compound & space group & case & theory & remark & result \\
\hline
Mg3Sc9O2 & P-3m1 & calcium at the magnesium position (Ca_Mg) (site 2 of 2), substituted fraction x = 1/6 & MACE-MPA-0 (machine-learned potential) & - & substitution energy 1.4 eV \\
Mn2ZnC (11-20) surface & R-3m & slab thickness = 4.2 Å & HSE06 & doubtful: it includes the strain energy of another functional's geometry & γ_surf 1.9 J/m² \\